First-principles data

[r2SCAN] Sc5SiS5 (space group C2/m): elastic constant (C46) = -1.0 GPa
[r2SCAN] CaLa2Y4 (space group R-3m): magnetic moment = 0.0 μB/atom